Calculated properties

With r²SCAN, we obtain for rammelsbergite (As2Ni) [Pnnm, No. 58] a ΔEf of -0.28 eV atom⁻¹.
With r²SCAN, we obtain for LaAlO3 (lanthanum aluminum oxide) [I4/mcm, No. 140] a ΔEf of -3.62 eV atom⁻¹. In the lab, LaAlO3 (perovskite, R-3c) shows a formation enthalpy of -1801.6 kJ/mol (298 K).
With r2SCAN+rVV10, we obtain for Ho2O2Te [I4/mmm, No. 139] a ΔEf of -3.36 eV atom⁻¹.
With r²SCAN, we obtain for Cr5Se8 (chromium selenide) [C2/m, No. 12] a ΔEf of -0.76 eV atom⁻¹.
With r²SCAN, we obtain for Ni15Zn12Al2As2 (nickel zinc aluminum arsenide) [P2/m, No. 10] a ΔEf of -0.28 eV atom⁻¹.
Calculations on Ti3WN4 [I-43m] with r²SCAN yield a ΔEf of -1.48 eV atom⁻¹.
With HSE06, we obtain for MgCd2BeS4 (magnesium cadmium beryllium sulfide) [Pmn21, No. 31] a ΔEf of -1.05 eV atom⁻¹.
With r²SCAN, we obtain for Ta12Au6N5 (tantalum gold nitride) [C2/m, No. 12] a ΔEf of -0.66 eV atom⁻¹.
With r2SCAN+rVV10, we obtain for SnI2 (tin iodide) [P-3m1, No. 164] a ΔEf of -0.52 eV atom⁻¹. Experiment gives SnI2 (C2/m) a formation enthalpy of -34.3 kcal/mol (298 K).
With PBEsol, we obtain for BiK3Pt3Si2 [P-62m, No. 189] a ΔEf of -0.13 eV atom⁻¹.
With r2SCAN+U, we obtain for Sr3Fe2O6 (strontium iron oxide) [R-3c, No. 167] a ΔEf of -2.49 eV atom⁻¹. When Sr3Fe2O6 (I4/mmm) is measured, the formation enthalpy is -684.6 kcal/mol (298 K).
Calculations on In10Ga4Se21 (indium gallium selenide) [P31c, No. 159] with r2SCAN+rVV10 yield a ΔEf of -0.67 eV atom⁻¹.